DFT results

Within HSE06, a defect pair of substitutional calcium on the gallium site and substitutional calcium on the gallium site in GaN (charge -1, spin 1/2, about Cs symmetry, nucleus: Ga with 4 N at 1.93 to 1.95 Å, 4.66 Å from the atom with the most spin, mean of 2 alike) (remark: the isotropic part lacks core polarization) is found to have a principal ⁶⁹Ga hyperfine value (smallest in size) of 1.62 MHz, a principal ⁶⁹Ga hyperfine value (middle in size) of -4.46 MHz and a principal ⁶⁹Ga hyperfine value (largest in size) of -4.61 MHz.